Simulation summary

Calculations on guanajuatite (bismuth selenide) (-1.5% [010] uniaxial strain) with GGA-PBEsol (remark: doubtful) yield a hole mass (harmonic mean over directions) of 1.169 m_e. Experimentally, unstrained Bi2Se3 (R-3m) has a hole mass of 0.12 m_e.